Within r2SCAN, amorphous indium gallium oxide (In:Ga = 2:1 in atomic ratio) with interstitial hydrogen (q = +1, H attached to an O that binds In at 2.23 Å and 2.26 Å, with the second-nearest O 2.2 Å from H) (remark: a learned potential made the glass; this method's wavenumbers just missed their lab check) is found to have a harmonic O-H stretching frequency of 3651 1/cm, an O-H bond length of 0.971 Å and a Q$_{B}$(H) of 0.57 e. an extra Zn atom in amorphous SiOₓ with x = 1.75 (Fermi energy at midgap) was studied in DD-PBE0 on r2SCAN geometries (remark: not checked against measurements; the glass is a bond-switching model; no lower charge was tried), where its charge state with the lowest formation energy equals 0.00 e. the initially bare bixbyite Y$_{2}$O$_{3}$(111) surface after replacement of 0.5 O/nm² with Cl (2 Cl per O replaced) (1.94 nm² surface cell) was studied in r2SCAN+rVV10, where its ΔV$_{vac}$ relative to the unmodified surface, referenced to the bulk-like potential in the slab interior equals 0.33 eV. Within rev-vdW-DF2 with HSE06 band edges, Mg on Mo's site in 2H-MoSe2 [P63/mmc] (with the pure elements as reservoirs) (remark: not checked against measurements) is found to have a midgap formation energy of 2.54 eV and a stable charge state q at midgap E$_{F}$ of -1 e. P incorporated on the O sublattice in triclinic HfZrO$_{4}$ [P$\bar{1}$] (ordered alloy, host site 2i (neighbors: 1 × Hf, 2 × Zr, 1 × O, ⟨d⟩ = 2.20 Å)) was studied in DD-RSH-CAM (remark: a further charge may be stable; this method missed its lab check), where its maximum stable charge state equals 5 e and its lowest charge state that is stable equals -1 e. CH$_{3}$C(CH$_{3}$)OH* → CH$_{3}$C(CH$_{3}$)O* + H* on Rh(111) was studied in harmonic transition-state theory on RPBE//rev-vdW-DF2, where its log10 of the forward rate coefficient in s⁻¹ at 200 °C equals 6.7, its log10 of the forward rate coefficient in s⁻¹ at 300 °C equals 7.8, its log10 of the forward rate coefficient in s⁻¹ at 400 °C equals 8.6 and its log10 of the backward rate constant in site⁻¹ s⁻¹ at 300 °C and unit coverages equals 5.4. B incorporated on the Ge sublattice in zinc-blende GeSi (modeled as ordered, q = -1 defects at 1E20/cm³, no phonon scattering by electrons or holes) was studied in PBEsol (partly with r2SCAN force constants) + T-matrix and Boltzmann transport (remark: the same calculation in r2SCAN missed its lab check on dopants that give free carriers; the real, disordered material conducts heat much less well), where its lattice thermal conductivity κ$_{L}$ at 300 K in the mass-only approximation for defect scattering equals 74.5 W/mK and its lattice thermal conductivity κ$_{L}$ at 300 K including only the force-constant perturbation of the defect equals 84.7 W/mK. Within r2SCAN on HSE06 geometries, a vacancy of N in wurtzite AlN [P63mc] (charge +2, spin 1/2, about C3v symmetry, nucleus: Al with 4 N at 1.86 to 1.93 Å, 5.1 Å from the atom with the most spin, mean of 3 alike) is found to have an aluminum-27 nuclear quadrupole coupling eQV_zz/h of 6.44 MHz and a spin density integrated over the atom's Voronoi cell of 0.002 electrons. the reaction Mo(acac)2* → Mo(CH3C(O)CHC(CH2)O)(acac)* + H* on Mo(321) (acac: acetylacetonate) was studied in harmonic transition-state theory on optB88-vdW//rev-vdW-DF2 (remark: the same calculation in rev-vdW-DF2 missed its lab check on barriers), where its log10 of the forward rate coefficient in s⁻¹ at 200 °C equals 12.7, its log10 of the forward rate coefficient in s⁻¹ at 300 °C equals 12.9, its log10 of the forward rate coefficient in s⁻¹ at 400 °C equals 13.0 and its log10 of the backward rate constant in site⁻¹ s⁻¹ at 300 °C and unit coverages equals 5.2. Within B2GP-PLYP-D3(BJ)//ωB97X-D3(BJ), the gas-phase dissociative electron attachment e⁻ + IrF2Cl → IrF2 + Cl⁻ (remark: not checked against measurements) is found to have an E$_{th}$ (thermochemical, 0 K) of -1.00 eV. Within HSE06, a Hf vacancy in m-HfO$_{2}$ (spin magnetic moments of 0 and 1 μB in charge states -2 and -3, respectively, metastable in charge state -3) (remark: one charge is never the lowest (negative U); one vibration describes it poorly; from an extrapolated curve; such values missed their lab check) is found to have a Huang-Rhys parameter for charge state -2, from the relaxed geometry of charge state -3 of 41. Within PBE0-D3(BJ)//ωB97X-D3(BJ), the dissociation of gaseous TaCl$_{5}$(OH$_{2}$) into TaCl$_{5}$ and H$_{2}$O (remark: not checked against measurements) is found to have a BDE at 0 K of 0.68 eV. gaseous V(O)H2⁻ (triplet, anion of: dihydridooxovanadium) was studied in ωB97M-V//ωB97X-D3(BJ) (remark: the singlet is spin-contaminated, so the true gap is probably about twice this), where its ΔE(triplet → singlet) excluding zero-point energy equals 0.36 eV. P incorporated on the Si sublattice adjacent to C incorporated on the O sublattice in quartz (SiO$_{2}$) [P3$_{2}$21] (charge 0, spin 1/2, about C1 symmetry, nucleus: P with 3 O at 1.57 to 1.58 Å and 1 C at 1.64 Å, part of the defect, 1.64 Å from the atom with the most spin) was studied in r2SCAN on HSE06 geometries, where its spin density integrated over the atom's Voronoi cell equals 0.055 electrons. The initial uptake of tricarbonyl(trimethylenemethane)ruthenium after the inhibitor acetylacetone (enol) (100 Pa; a full layer wherever it stays) on a-Si$_{3}$N$_{4}$ [4.3 NH$_{2}$ + 4.3 NH per nm²] in comparison with a-SiO$_{2}$ [4.1 OH per nm²] (precursor partial pressure 10 Pa) was studied in transition-state theory on HSE06-D3(BJ)//r2SCAN+rVV10 (no better than guessing on published processes) (remark: r2SCAN+rVV10 missed its lab check on sticking probabilities; first steps on ideal surfaces, not a film's selectivity; one patch of a glass that a learned potential made; the limits are for a further step that takes 1 s or no time; the reference surface relaxed to a lower form; the slab has a lower form; this approach missed its lab check on selectivity), where its lower limit of the base-10 logarithm of the rate of uptake on Si$_{3}$N$_{4}$ relative to that on SiO$_{2}$ at 150 °C equals -5.6, its lower limit of the base-10 logarithm of the rate of uptake on Si$_{3}$N$_{4}$ relative to that on SiO$_{2}$ at 250 °C equals -6.3, its lower limit of the base-10 logarithm of the rate of uptake on Si$_{3}$N$_{4}$ relative to that on SiO$_{2}$ at 350 °C equals -5.0, its upper estimate of the log10 relative uptake rate, Si$_{3}$N$_{4}$ versus SiO$_{2}$, at 150 °C equals -2.3, its upper estimate of the log10 relative uptake rate, Si$_{3}$N$_{4}$ versus SiO$_{2}$, at 250 °C equals 0.5 and its upper estimate of the log10 relative uptake rate, Si$_{3}$N$_{4}$ versus SiO$_{2}$, at 350 °C equals 2.7. oxygen interstitial defect in amorphous In-Ga-Zn oxide of metal composition In:Ga:Zn = 1:4:1 (at a site where it rests at charge 0 as a peroxide ion, with O bonded to In at 2.17 Å, In at 2.23 Å, and O bonded to Ga at 1.93 Å, Ga at 2.02 Å) was studied in r2SCAN (remark: a learned potential made the glass; not checked against measurements, and a related check on crystals missed; a single hole may be bound too weakly; one site in one model), where its U_eff equals -0.30 eV.